formula & space group & system & method & remark & result \\
\hline
rhombohedral yttrium orthoaluminate & R-3c & -1.2% [0001] uniaxial strain & GGA-PBEsol & - & E_strained − E_unstrained 1.676 meV/atom; uniaxial stress (+ tensile, − compressive) -4.162 GPa \\
monoclinic SnGe4Si & C2 & under +3.6% shear between [100] and [010] & GFN1-xTB (tight binding) & - & E_strained − E_unstrained 4.123 meV/atom; τ 1.634 GPa \\
Ge3Si3N8 & Imm2 & +2% biaxial strain in the (001) plane & PET-OMat-S+D3(BJ) (machine-learned potential) & - & E_strained − E_unstrained 11.12 meV/atom; mean in-plane stress (negative in compression) 9.313 GPa \\
tetragonal ZrCd2 & I4/mmm & biaxially strained by -1.5% in the (001) plane & GGA-PBEsol & doubtful & E_strained − E_unstrained 3.313 meV/atom \\
chalcopyrite copper aluminum disulfide & - & +2% strain along the [001] axis, no transverse cell relaxation & PET-OMat-S+D3(BJ) (machine-learned potential) & - & E_strained − E_unstrained 2.644 meV/atom; uniaxial stress (+ tensile, − compressive) 2.325 GPa \\
InAlN2 & P3m1 & +1.6% biaxial strain in the (0001) plane, other dimensions held & GGA-PBEsol & - & E_strained − E_unstrained 7.277 meV/atom; mean in-plane stress (negative in compression) 5.585 GPa \\
orthorhombic BaAg2ZrTe4 & Cmm2 & +3% [100] uniaxial strain & SevenNet-l3i5 (machine-learned potential) & - & E_strained − E_unstrained 1.830 meV/atom; uniaxial stress (+ tensile, − compressive) 0.603 GPa \\
AuZnP3 & C2/m & +1.5% uniaxial strain along [100] & SevenNet-0 (machine-learned potential) & - & E_strained − E_unstrained 0.744 meV/atom; uniaxial stress (+ tensile, − compressive) 0.868 GPa \\
LaAgOS & P3m1 & +6.75% shear strain between [1-100] and [0001] & PW91 & - & E_strained − E_unstrained 2.932 meV/atom; τ 0.622 GPa \\
orthorhombic LiScSTe & Pmm2 & biaxially strained by -3% in the (001) plane & GGA-PBE & - & E_strained − E_unstrained 15.85 meV/atom; mean in-plane stress (negative in compression) -3.820 GPa \\
rhombohedral ZrTa4W3C8 & R3m & -2.4% biaxial strain parallel to (0001), zero out-of-plane strain & PET-MAD-S 1.6 (machine-learned potential) & - & E_strained − E_unstrained 25.97 meV/atom; mean in-plane stress (negative in compression) -16.29 GPa \\
Sc3AlN4 & Pm & -3% biaxial strain in the (010) plane, other dimensions held & GGA-PBE & doubtful & E_strained − E_unstrained 26.54 meV/atom \\
trigonal Sn3SiGe4 & P3m1 & +3% [0001] uniaxial strain & PET-MAD-S 1.6 (machine-learned potential) & - & E_strained − E_unstrained 7.057 meV/atom; uniaxial stress (+ tensile, − compressive) 2.751 GPa \\
Mn2CoAgSb2 & R3m & -2% uniaxial strain along [11-20] & MACE-MPA-0 (machine-learned potential) & - & E_strained − E_unstrained 1.518 meV/atom; uniaxial stress (+ tensile, − compressive) -1.236 GPa \\
LuCu6Al6 & Immm & +1.6% biaxial strain in the (001) plane, other dimensions held & PET-OMat-S (machine-learned potential) & - & E_strained − E_unstrained 5.774 meV/atom; mean in-plane stress (negative in compression) 3.856 GPa \\
Sc6GaN7 & Immm & -0.5% biaxial strain in the (100) plane & GGA-PBEsol & - & E_strained − E_unstrained 0.920 meV/atom; mean in-plane stress (negative in compression) -2.457 GPa \\